Simulation summary

Q: What does r²SCAN give for one impact of a neutral 50 eV Xe atom on Si(100)-(2×1) surface with all dimers doubly occupied by Cl (one per dimer atom) (perpendicular incidence, target point 0.1 Å from the highest Si, line 0.75 Å from Cl lying 1.9 Å above the top and 0.10 Å from Si lying at the top, substrate at 0 K) (remark: not checked against measurements; a longer run might end differently; not converged with the k-mesh; one trajectory, not a mean)?
A: The reaction energy for initial slab + free projectile → relaxed slab + outgoing species at rest is 7.98 eV.